LiVCoAl (F-43m), +2.4% biaxial strain in the (001) plane, other dimensions held / r²SCAN / calculated smallest valence-to-conduction band gap at the same k-point 0.944 eV
AlGaTe3 (Cc, #9), biaxial ε_∥ = -2%, (100) plane / mTASK / calculated smallest valence-to-conduction band gap at the same k-point 1.593 eV
AgPbTeF (P4/nmm, #129), under 6 GPa pressure / mBJ / calculated smallest valence-to-conduction band gap at the same k-point 2.312 eV
Al2PSb (P3m1, #156), under 2 GPa pressure / HSE / calculated smallest valence-to-conduction band gap at the same k-point 1.003 eV
Sc2GaN3 (Pmmm, #47), keeping the Sc2InN3 lattice / HSE / calculated smallest valence-to-conduction band gap at the same k-point 1.640 eV
B1 calcium telluride, biaxial ε_∥ = -2.4%, (001) plane / PBEsol0 / calculated smallest valence-to-conduction band gap at the same k-point 4.029 eV
wurtzite zinc selenide (P6_3mc, #186), (11-20)-plane biaxial strain: +2%, cell clamped out of plane / DD-RSH-CAM / calculated smallest valence-to-conduction band gap at the same k-point 2.603 eV; vs expt.: unstrained ZnSe (wurtzite, P63mc): band gap 2.8 eV (0 K, direct)
AlB3P3As (Pm) / HSE / calculated smallest valence-to-conduction band gap at the same k-point 1.274 eV
GeSi6C7 (R3m, #160), keeping the SnSi6C7 lattice / HSE / calculated smallest valence-to-conduction band gap at the same k-point 4.073 eV
Li4CaSb2 (R-3m) / HSE / calculated smallest valence-to-conduction band gap at the same k-point 2.192 eV / reciprocal of the direction-averaged inverse hole effective mass 0.276 m0
zinc silicate (Zn2SiO4) (I-42m, #121), [001] axis strained uniaxially by -0.5% / mBEEF / calculated smallest valence-to-conduction band gap at the same k-point 4.006 eV; vs expt.: unstrained Zn2SiO4 (willemite, R-3): band gap 5.4 eV
In4GaBP6 (C222, #21) / GW (G0W0 from r2SCAN) / calculated smallest valence-to-conduction band gap at the same k-point 1.364 eV
SiGeO4 (Cc, #9) / r2SCAN0 / calculated smallest valence-to-conduction band gap at the same k-point 7.846 eV
RbTaSCl4 (C2, #5), biaxial ε_∥ = +1%, (010) plane / HSE / calculated smallest valence-to-conduction band gap at the same k-point 3.614 eV
InGaPAs (P3m1, #156), biaxial ε_∥ = -0.8%, (10-10) plane / r2SCANh / calculated smallest valence-to-conduction band gap at the same k-point 0.952 eV
ZnGa2O4 (Imma) / r²SCAN / calculated smallest valence-to-conduction band gap at the same k-point 2.084 eV
InGa4P2As3 (R3m), at 1 GPa / HLE17 / calculated smallest valence-to-conduction band gap at the same k-point 0.819 eV
aluminum monoxycarbide (Al2CO) (R-3m, #166) / B3PW91 / calculated smallest valence-to-conduction band gap at the same k-point 2.188 eV
Ge3Si5 (R3m, #160) / mBJ / calculated smallest valence-to-conduction band gap at the same k-point 1.426 eV
SrAuO2 (C2/m, #12) / r2SCAN+D3(BJ)-ATM / calculated smallest valence-to-conduction band gap at the same k-point 2.115 eV
R-Nb2O5 (C2/m) / M06-HF / calculated smallest valence-to-conduction band gap at the same k-point 11.62 eV; vs expt.: Nb2O5 (orthorhombic, Pbam): band gap 3.5 eV
AlBiO4 (Cmcm, #63) / GW (G0W0 from HSE06) / calculated smallest valence-to-conduction band gap at the same k-point 2.513 eV
GaAl3PAs3 (Cm, #8), biaxial ε_∥ = -1.5%, (010) plane / HSE / calculated smallest valence-to-conduction band gap at the same k-point 2.403 eV
In2GaAlP4 (Cm, #8), (100)-plane biaxial strain: -3.6%, cell clamped out of plane / evGW0@PBEsol / calculated smallest valence-to-conduction band gap at the same k-point 1.885 eV